Computed values

## zinc-blende AlP (F-43m)
DFT (PBEsol) results
V/N: 20.5 A^3/atom

## rhombohedral Cs4BeAsP (R3m)
DFT (r2SCAN) results
V/N: 42.2 A^3/atom

## cubic RuCd6 (Fm-3m)
DFT (r2SCAN) results
V/N: 20.6 A^3/atom

## Ti6WCo5 (Immm)
MACE-MPA-0 (machine-learned potential) results
V/N: 13.7 A^3/atom